BiAl₂PO₈ [No. 16]; PBE+D3(BJ); calculated smallest direct gap 1.769 eV
La4ZrSi2O12 [R-3], -2.4% biaxial strain in the (0001) plane; rSCAN; calculated smallest direct gap 4.290 eV